According to hybrid DFT (HSE06), a Ba substitutional on Hf adjacent to the Cu interstitial in monoclinic HfO2 in P21/c (charge +1, spin 1, about C1 symmetry, nucleus: Hf with 7 O at 2.03 to 2.37 Å, 3.35 Å from the atom with the most spin) (remark: hardly checked against measurements for such a metal; the isotropic part lacks core polarization) has a ¹⁷⁷Hf principal hyperfine coupling constant (smallest in magnitude) of -11.1 MHz, a hafnium-177 hyperfine interaction tensor eigenvalue with the middle absolute value of -11.8 MHz and a largest-magnitude principal value of the ¹⁷⁷Hf hyperfine tensor of -12.2 MHz.
According to hybrid DFT (HSE06), a La substitutional on Zr adjacent to a W substitutional on Hf in ordered Hf0.5Zr0.5O2 in Pc (polar orthorhombic phase, Hf and Zr in alternate (001) planes, charge 0, spin 1/2, about C1 symmetry, nucleus: Hf with 7 O at 2.04 to 2.25 Å, 3.84 Å from the atom with the most spin) (remark: hardly checked against measurements for such a metal; the isotropic part lacks core polarization) has a ¹⁷⁷Hf principal hyperfine coupling constant (smallest in magnitude) of 3.76 MHz, a hafnium-177 hyperfine interaction tensor eigenvalue with the middle absolute value of 3.86 MHz and a largest-magnitude principal value of the ¹⁷⁷Hf hyperfine tensor of 5.10 MHz.